First-principles data

HfGeSi₄N₈ (R3m, #160) | PBE (remark: doubtful: it includes the strain energy of another functional's geometry) | formation energy: -0.73 eV per atom
ordered InSbSe₀.₂₅S₀.₂₅Te₂.₅ (P1, #1) | PET-OMat-S+D3(BJ) (machine-learned potential) | formation energy: -0.21 eV per atom
FeCo₂Ni₃ (C2/m, #12) | PET-OMat-S (machine-learned potential) | formation energy: -0.01 eV per atom
ordered MoGe₀.₅Si₁.₅ (Amm2, #38) | PBE (remark: doubtful: it includes the strain energy of another functional's geometry) | formation energy: -0.38 eV per atom
BiSbSeTe₂ (R3m, #160) | PBE+D3(BJ) | formation energy: -0.25 eV per atom
Hg₂ZnTe₂S (Cm, #8) | PBE | formation energy: -0.27 eV per atom
ordered Sc₀.₅In₀.₁₂₅Al₀.₁₂₅Ga₀.₂₅N (P2/m, #10) | PBE (remark: doubtful: it includes the strain energy of another functional's geometry) | formation energy: -1.16 eV per atom
Ge₃Sb₂Se₂STe₃ (Cm, #8) | r2SCAN | formation energy: -0.08 eV per atom
K₂PbSiTe₄ (C2/m, #12) | PBE | formation energy: -0.41 eV per atom
TlBi (F-43m) | r2SCAN | formation energy: 0.16 eV per atom
ordered Hf₀.₂₅Ti₀.₇₅O₂ (I4̄2m, #121) | PBEsol | formation energy: -3.14 eV per atom
ordered WHf₀.₅Ti₀.₅O₄ (Cmm2, #35) | AM05 (remark: doubtful: it includes the strain energy of another functional's geometry) | formation energy: -2.53 eV per atom